Calculated properties

HfO2 (space group Pca21), Y on Hf's site next to Y on Hf's site, in its lowest form at each charge by DD-r2SCAN (remark: the pair may not be bound; not checked against measurements) => relaxation volume (charge -2, Fermi level at the valence band top) 15.3 Å³, relaxation volume (charge -2, Fermi level at the conduction band bottom) 11.7 Å³, slope of the formation energy with tensile biaxial strain in the (001) plane (charge -2, Fermi level at the valence band top) -294 meV/%, slope of the formation energy with tensile strain under uniaxial stress along [100] (charge -2, Fermi level at the valence band top) -40 meV/%